Simulation summary

cubic PbHfO3
functional: r2SCAN
energy relative to the P4mm phase: 24.13 meV/atom

perovskite MgGeO3 (space group Pnma, #62)
functional: SCAN
remark: doubtful: it includes the strain energy of another functional's geometry
energy relative to the P4mm phase: -225.1 meV/atom

AgIn (space group P4mm, #99), initial space group Cmm2
functional: PBEsol+D3(BJ)
remark: doubtful: it includes the strain energy of another functional's geometry
energy relative to the P4mm phase: -1.24 meV/atom